Computed values

ωB97M-V/SMD//B3LYP-D4 with no outer waters gives [Ag(C3H2O4)2]3− in water (linear, singlet, ligand bound by 2 carboxyl O; ligand, in any protonation state: malonate) an IAO charge on Ag of 0.66 e and a mean intrinsic atomic orbital charge per malonate ligand of -1.83 e.